DFT results

| Crystal | Space group | Functional | Formation energy [eV per atom] |
|---|---|---|---|
| CsNb3SBr7 | P21/c, #14 | r²SCAN+rVV10 | -1.35 |
| TmPtSn | P-62m, #189 | DFT (r2SCAN) | -1.19 |